Calculated properties

We ran HSE on S on O's site next to interstitial H in monoclinic HfO2 [P21/c] (charge 0, spin 1/2, on the O site with 3 Hf at a mean 2.08 Å, about C1 symmetry, nucleus: Hf with 1 H at 1.98 Å, 6 O at 2.05 to 2.39 Å and 1 S at 2.39 Å, 1.98 Å from the atom with the most spin) (remark: this charge is never the stable one; the isotropic part lacks core polarization) and found that its ¹⁷⁷Hf Fermi contact hyperfine interaction is -18.0 MHz and its ¹⁷⁷Hf dipolar HFC A_dip (A∥ = A_iso + 2A_dip) is 7.97 MHz.